Calculated properties

When interstitial H at the coincidence interface of B20 CoSi(001) with Ta-terminated WC-type TaN(0001) (one solute per 1.54 nm² of interface, lattice-matched at 8:21 surface cells with a 0° twist, mismatch strain of -0.5% and -1.5% taken up by TaN) is calculated with DFT (PBEsol) (remark: not checked against measurements; an idealized interface, with no sites tried inside the TaN; the interface was relaxed in a higher electronic state), the segregation energy at the most stable site, relative to an interstitial site in bulk CoSi (negative = favourable) is -0.78 eV.
When interstitial C at the coincidence interface of B20 CoSi(001) with O-terminated α-quartz SiO2(0001) (one solute per 1.54 nm² of interface, lattice-matched at 8:7 surface cells with a 0° twist, mismatch strain of 2.9% and 1.8% taken up by SiO2) is calculated with DFT (PBEsol) (remark: not checked against measurements; an idealized interface, with no sites tried inside the SiO2; the partner has distorted; the host has moments that may be an artifact; the interface was relaxed in a higher electronic state), the segregation energy at the most stable site, relative to an interstitial site in bulk CoSi (negative = favourable) is -4.15 eV.
When interstitial O at the coincidence interface of B20 CoSi(001) with bcc Ta(110) (solute coverage 1 atom per 1.15 nm², 6:15 coincidence cell, 1° rotation, Ta strained 2.7% and -3.2%) is calculated with DFT (PBEsol) (remark: not checked against measurements; an idealized interface, with no sites tried inside the Ta; the interface was relaxed in a higher electronic state), the segregation energy at the most stable site, relative to an interstitial site in bulk CoSi (negative = favourable) is -5.16 eV.
We ran r2SCAN+rVV10 on interstitial C at the coincidence interface of B20 CoSi(001) with two sheets of graphene (a single solute atom per 0.77 nm², 4:15 in-plane cell ratio, misoriented by 15°, graphene strained 0.8%/-3%) (remark: not checked against measurements; an idealized interface, with no sites tried inside the graphene; may not be fully relaxed; the host has moments that may be an artifact; the interface was relaxed in a higher electronic state) and found that its segregation energy at the most stable site, relative to an interstitial site in bulk CoSi (negative = favourable) is -2.62 eV.
We ran RPBE on interstitial O at the coincidence interface of B20 CoSi(001) with TiN(001) (one solute per 0.77 nm² of interface, lattice-matched at 4:9 surface cells with a 0° twist, mismatch strain of -2.4% and -2.4% taken up by TiN) (remark: not checked against measurements; an idealized interface, with no sites tried inside the TiN; the interface was relaxed in a higher electronic state) and found that its segregation energy at the most stable site, relative to an interstitial site in bulk CoSi (negative = favourable) is -3.33 eV.